neutral Rh atom interacting with a neutral Xe atom in vacuum, lowest electronic state found, relative to the separate atoms; scalar-relativistic r²SCAN (remark: not checked against measurements); E_int at R = 1.4 Å 47.72 eV; E_int at R = 1.5 Å 30.89 eV; E_int at R = 1.6 Å 19.96 eV; E_int at R = 1.8 Å 8.112 eV; E_int at R = 2 Å 2.739 eV; E_int at R = 2.2 Å 0.641 eV
gas-phase dissociation BH3(NCMe) → BH2(NCMe) + H, NCMe: acetonitrile; ωB97M-V//ωB97X-D3(BJ) (remark: not checked against measurements); bond strength (BDE, 0 K) 3.20 eV
bare a-InGaZnO₄, surface Zn atom (bonded to 3 O, and to O of the adsorbate; 1.3 Å below the adsorbate-free surface's top heavy atom) beside reacted H2O2 (split into HO2 (on Zn) and H (on O)), coverage 0.86 per nm²; PBEsol ΔSCF on r²SCAN+rVV10 geometries (remark: its lab check passed, but had no case like this; one small patch, and a learned potential made the glass; its calibration, in a metal, may not carry over; other products may be lower); Zn 2p3/2 binding energy (referenced to the vacuum level of the adsorbate-free surface, calibrated to one measured line) 1027.63 eV
LuNi4B [P6/mmm]; DFT-PBEsol (remark: not checked against measurements); aa component of the squared intraband plasma frequency, (ħω_p,aa)² 8.91 eV²; ħ²ω_p² (Drude, E ∥ c) 25.1 eV²
the gas-phase reaction AlCl2(NC4H8) → AlCl2 + NC4H8, NC4H8: pyrrolidino; a collision-limit estimate on CCSD(T)//PBE0-D3(BJ) (remark: not checked against measurements); common logarithm of an upper bound on the high-pressure-limit rate constant in s⁻¹ at 200 °C -23.5; common logarithm of an upper bound on the high-pressure-limit rate constant in s⁻¹ at 300 °C -15.9; common logarithm of an upper bound on the high-pressure-limit rate constant in s⁻¹ at 400 °C -10.6
amorphous HfO₂ surface with an OH density of 6.7 nm⁻², reaction [C5H7O2]* + Ru(EtCp)2 → EtCp* + [C5H7O2]Ru(EtCp)* (Ru(EtCp)2 = bis(ethylcyclopentadienyl)ruthenium) at a full inhibitor layer of acetylacetone (enol) (bound by Hacac + OH* → C5H7O2* + H2O; 3.3 per nm²), less one molecule per cell,, 1.19 nm² cell; r²SCAN+rVV10 (remark: not checked against measurements; crowded by its periodic images; from a constrained structure, not a true saddle; one patch of a glass that a learned potential made); activation energy from the adsorbed state 5.02 eV
bare (110) face of tungsten, reaction Ta(NtBu)(NMe2)3 → Ta(NMe2)3* + NtBu* (Ta(NtBu)(NMe2)3 = (tert-butylimido)tris(dimethylamido)tantalum), 1.13 nm² cell, gas at 10 Pa; transition-state theory on rev-vdW-DF2//r²SCAN+rVV10 (remark: this method missed its lab check on sticking probabilities; crowded by its periodic images; with estimated vibrations); log10 of the surface reaction rate constant relative to the adsorbed state, k in s⁻¹, T = 250 °C 5.9
dissociative ionization of gas-phase VOBr by electron impact to give VO⁺ + Br + 2e⁻; B2GP-PLYP-D3(BJ)//ωB97X-D3(BJ) (remark: not checked against measurements); thermochemical threshold at 0 K 11.07 eV
the aqueous half-reaction [Mn(HO2)2(H2O)4]⁺ + e⁻ ⇌ [Mn(HO2)2(H2O)4], ligand, in any protonation state: peroxide; ωB97M-V/SMD//B3LYP-D4 with 12 explicit outer waters (remark: the method's mean absolute error on like measurements is 0.19 V); standard electrode potential vs SHE 0.52 V
bare Ru(0001) versus amorphous Al2O3 with 7.2 OH per nm², initial uptake of tricarbonyl(1,3-cyclohexadiene)ruthenium with no inhibitor, precursor at 10 Pa; transition-state theory on r²SCAN+rVV10 (no better than guessing on published processes) (remark: this method missed its lab check on sticking probabilities; first steps on ideal surfaces, not a film's selectivity; one patch of a glass that a learned potential made; the slab has a lower form; this approach missed its lab check on selectivity; uptake on Ru(0001) may be too high); log10 uptake rate on Ru(0001) minus log10 uptake rate on Al₂O₃ at 150 °C 12.7; log10 uptake rate on Ru(0001) minus log10 uptake rate on Al₂O₃ at 250 °C 11.2; log10 uptake rate on Ru(0001) minus log10 uptake rate on Al₂O₃ at 350 °C 10.2
the aqueous equilibrium [In(H2O)6]³⁺ + C3H4N2 ⇌ [In(C3H4N2)(H2O)5]³⁺ + H2O, ligand, in any protonation state: pyrazole; ωB97M-V/SMD//B3LYP-D4 with 12 explicit outer waters (remark: this method missed its lab check; the method's mean absolute error on like measurements is 1.8 log units); binding constant expressed as log10 K at 25 °C 2.5; standard reaction free energy ΔG° at 25 °C -14.3 kJ mol⁻¹
reaction Rh(hfac)* → Rh* + hfac* on Rh(111), hfac: hexafluoroacetylacetonate; rev-vdW-DF2 (remark: this method missed its lab check); reaction barrier measured from the adsorbed reactant 0.37 eV
NaCl-type LuS, averaged over orientations, single crystal with fully diffuse surfaces; RPBE + a Boltzmann size-effect model (remark: not checked against measurements; its bulk resistivity comes from a calculation that missed its lab check; the phonons aren't converged); film resistivity ρ at t = 5 nm, T = 295 K 44.0 uOhm cm; film resistivity ρ at t = 10 nm, T = 295 K 39.0 uOhm cm; film resistivity ρ at t = 20 nm, T = 295 K 36.7 uOhm cm; film resistivity ρ at t = 50 nm, T = 295 K 35.4 uOhm cm
C₆H₄NO₂⁻ in aqueous solution, singlet; ligand, in any protonation state: picolinate; ωB97M-V/SMD//B3LYP-D4 with no outer waters; net atomic charge of the most negative donor atom from IAO population analysis -0.77 e
hydroxylated α-cristobalite SiO₂(101) (single silanols, 4.9 OH/nm²), surface O atom (bonded to Si, and to Hf of the adsorbate; 0.4 Å below the adsorbate-free surface's top heavy atom) beside the adsorbed product of the step Hf-O-H* + ZnEt2 → Hf-O-ZnEt* + C2H6 (earlier: HfCl4 binds at O-H and loses Cl as HCl, then H2O replaces the grafted group's Cl with OH, releasing HCl (three times)), coverage 0.61 per nm²; r²SCAN+rVV10 (remark: the product may have lower forms); r(O-Si) 1.61 Å; O–Hf(ads) bond length 1.94 Å
gaseous CF2Br2, name: dibromodifluoromethane; CCSD(T)//ωB97X-D3(BJ) (remark: not checked against measurements); electron affinity (adiabatic) 1.13 eV; E(neutral) − E(anion) at the anion's equilibrium geometry 2.77 eV